| Formula | Space group | Case | Functional | N(E) within ~0.4 eV of EF [states/eV per atom] |
|---|---|---|---|---|
| C1 Si7 | P-43m | N_C, 1 in 4 | GFN1-xTB (tight binding) | 0.216 |
| Hg2 S1 Te1 | R3m | Bi_Te, 1 in 7 | LDA | 0.180 |